[r²SCAN molecular dynamics] adsorbate-free Cu(111), one impact of a neutral 25 eV Ne atom, normal impact on a slab at 0 K, aimed 0.1 Å away from the topmost Cu, with a top Cu atom 0.10 Å off the incident axis and another Cu, 2.1 Å deep, 1.36 Å off it (remark: not checked against measurements; the pseudopotentials make the closest collision's repulsion too low; one trajectory, not a mean): reflected Ne kinetic energy = 8.31 eV, percentage of initial kinetic energy retained by the reflected neon = 33.2 %, θ_out of reflected Ne w.r.t. the surface normal = 14 deg, scattering angle of reflected Ne relative to the incident direction = 166 deg